## HCl-treated bixbyite Y2O3(111) (bare before treatment, 9.3 HCl/nm² adsorbed), 1.94 nm² surface cell
r2SCAN+rVV10 results
remark: a rebuilt layer, which a real surface needn't reach
mean Bader charge before the modification (surface Y bonded to 2 Cl of the added atoms): 2.19 e
mean Bader charge after the modification (surface Y bonded to 2 Cl of the added atoms): 2.22 e
mean length of the intact back bonds to O before the modification (surface Y bonded to 2 Cl of the added atoms): 2.286 Å
mean length of the intact back bonds to O after the modification (surface Y bonded to 2 Cl of the added atoms): 2.299 Å

## SiMe3(NMe2) adsorbed on bare anatase TiO2(101), associative (non-dissociative) adsorption at 0.86 nm⁻²
RPBE-D3//r2SCAN+rVV10 results
remark: not checked against measurements
adsorption energy (negative if bound): -1.19 eV

## Ge-doped wurtzite GaN with Ge on 6.25% of cation sites and charge-compensating vacancies on 2.08% of cation sites, zero pressure, single Ga44Ge3N48 SQS realization, lowest switching path found with all atoms free to move independently, 48 f.u.
r2SCAN+rVV10 results
volume per cation site (at the transition state): 23.09 Å³
c/a ratio (at the transition state): 1.642
calculated band gap (at the transition state): 1.47 eV

## non-crystalline InGaZnO4 formed by cooling at 270 kelvin per picosecond, O atom (bonded to 2 In and 1 Ga at 1.81 to 2.09 Å), undefected host, quenched structure no. 4
HSE06 on r2SCAN geometries results
remark: such values missed their lab check; a learned potential made the glass
quadrupole coupling C_Q of ¹⁷O: 4.73 MHz

## amorphous In-Ga-Zn-O (In:Ga:Zn = 1:3:2), O atom (neighbours Ga at 1.83 Å (which has 4 O), Ga at 1.84 Å (4 O)), melt-quench model no. 3, without defects, 1 eV smearing, energy calibration from the experimental ZnO peak position
LAK with a full core hole on r2SCAN geometries results
remark: not checked against measurements; a learned potential made the glass
peak cross-section of the O K-edge absorption (1st of 3 peaks): 0.86 Mb
peak cross-section of the O K-edge absorption (2nd of 3 peaks): 0.97 Mb
peak cross-section of the O K-edge absorption (3rd of 3 peaks): 0.67 Mb

## the gas-phase dissociative ionization e⁻ + TeCl(OEt) → TeCl⁺ + OEt + 2 e⁻
r2SCAN-D4//ωB97X-D3(BJ) results
remark: not checked against measurements; a structure keeps a stray imaginary mode
thermochemical threshold energy at 0 K: 10.84 eV

## product complex of the gas-phase protolysis Rh(acac)3 + HI → Rh(acac)2I + Hacac, singlet; Hacac: acetylacetone (enol), acac: acetylacetonate
ωB97X-D3(BJ) results
H-O distance (bond that the reaction forms): 0.99 Å
H-O Mayer bond order (bond that the reaction forms): 0.90

## bare Mo(110) slab, tricarbonyl(trimethylenemethane)ruthenium adsorbed, 1.12 nm² supercell
transition-state theory on rev-vdW-DF2//r2SCAN+rVV10 results
remark: this method missed its lab check on desorption; the adsorbed molecule has a nearly broken bond
Arrhenius activation energy of molecular desorption (250 °C): 5.29 eV
log10 of the rate constant of molecular desorption in s⁻¹ (150 °C): -42.7
log10 of the rate constant of molecular desorption in s⁻¹ (250 °C): -30.7
log10 of the rate constant of molecular desorption in s⁻¹ (350 °C): -22.5
log10 of the rate constant of molecular desorption in s⁻¹ (450 °C): -16.6

## 4H-carborundum, nearest-neighbor v_C–F_C pair, 4H polytype, charge +2, spin 1/2, on the quasi-cubic site of C and the quasi-cubic site of C, about C1 symmetry, nucleus: Si with 2 C at 2.01 to 2.04 Å and 3 Si at 2.35 to 2.65 Å, 2.65 Å from the atom with the most spin
HSE06 results
net spin on the atom (in its Voronoi cell): 0.100 electrons
net s spin on the atom (in its PAW sphere): -0.010 electrons
net p spin on the atom (in its PAW sphere): 0.002 electrons
net d spin on the atom (in its PAW sphere): 0.028 electrons

## transition state (TS) of HfCl4(g) + cyclo[NHSiH2NHSiH2](g) → Hf(NHSiH2NHSiH2Cl)Cl3(g), singlet path; second reactant: a molecular model of a silazane ring of two Si; surface modeled: silicon nitride
ωB97X-D3(BJ) results
Si-Cl distance (forming bond): 2.41 Å
Si-Cl Mayer bond order (forming bond): 0.55

## solid LaF3 in P-3c1, etch reaction LaF3(s) + 2 C2H6(g) → LaF(C2H5)2(g) + 2 HF(g)
rev-vdW-DF2//r2SCAN+rVV10 results
remark: only r2SCAN+rVV10 has a lab check's verdict
overall reaction energy per atom removed: 9.44 eV

## gas-phase dissociative electron attachment e⁻ + Ta(NEt2)3 → Ta(NEt2)2 + NEt2⁻
r2SCAN-D4//ωB97X-D3(BJ) results
remark: not checked against measurements
thermochemical threshold energy at 0 K: 2.80 eV